Simulation summary

1. Mg₄Rb₂KCsP₄ in I4mm: PBEsol static εr 11.5
2. PbTl₂Br₂I₂ in C2/m: PBEsol static εr 19.5
3. Sr₄N₂BrI in R-3m: PBEsol static εr 15.6
4. AlInBeSe₄ in I-4: PBEsol static εr 10.1
5. Al4GeO8 in C2/m, +1% uniaxial strain along [100]: PBEsol static εr 8.8
6. BiLi₂NaI₆ in R3, ε_biax = +3% in the (0001) plane: PBEsol static εr 13.6
7. TiSrN₂ in I-42d: PBEsol static εr 17.9
8. LiAg3I4 in I-42m, +1% biaxial strain in the (001) plane: PBEsol static εr 6.4
9. zinc-blende BeS in F-43m, at 1.5 GPa: r2SCAN static εr 7.0
10. Cd₃BeSeTe₃ in Cm: PBEsol (remark: doubtful) static εr 11.2
11. WBa₂O₅ in Pnma, ε = +3% along [001], all other strain components zero: PBEsol static εr 77.7
12. potassium orthovanadate in I-42m, ε_biax = +1% in the (001) plane: r2SCAN static εr 6.4
13. Li2YInSeS3 in Pm: PBEsol (remark: doubtful) static εr 23.1
14. MgCuP in F-43m: PBEsol (remark: doubtful) static εr 18.4
15. Ga₂AgLiS₄ in I-4, fixed LiAgGa₂Se₄ cell: r2SCAN static εr 10.3
16. Al₃GaInN₅ in R3m: r2SCAN static εr 9.4
17. ZnBeS₂ in I-42d: PBEsol static εr 8.3
18. CaTeO4 in P2/c, on the lattice of CaWO4: PBEsol static εr 11.2
19. sodium lutetium sulfide in R-3m, ε_biax = -1.5% in the (0001) plane: r2SCAN static εr 11.7
20. VAg₂AsO₆ in P-1: PBEsol (remark: doubtful) static εr 15.4
21. AgAlS2 in P-4m2: r2SCAN static εr 7.6
22. InGa₅N₆ in P3m1: r2SCAN (remark: doubtful) static εr 10.8
23. magnesium orthogermanate in Imma, 16 GPa: PBEsol static εr 7.7
24. Y₃LaO₆ in Cm: PBEsol static εr 22.2
25. ordered MgS₀.₂Se₀.₈ in R3m: r2SCAN static εr 6.6
26. Cd₂Ag₂K₂SeS₃ in P1: r2SCAN static εr 9.4
27. NaYSeTe in I212121: PBEsol (remark: doubtful: it relaxed to a cell whose proportions differ from the given one's by over 8%) static εr 13.3
28. RbMgTlF4 in I4mm: r2SCAN static εr 13.6
29. cadmium fluoride in P4₂/mnm: PBEsol static εr 7.6; vs observed: CdF2 (Fm-3m): static permittivity 8.33 (300 K, 100 kHz to 10 MHz)
30. cadmium metastannate in P2₁/m, ε = -2.25% along [010], all other strain components zero: r2SCAN+D3(BJ) static εr 9.0
31. ThLi₂Rb₂O₄ in C2/m, +2.25% biaxial (010) strain at constant perpendicular cell length: r2SCAN static εr 14.2
32. wolframite-type magnesium molybdate, 6 GPa: PBEsol static εr 14.3; vs observed: MgMoO4 (C2/m) at ambient pressure: static permittivity 7.07 (ceramic, at microwave frequency)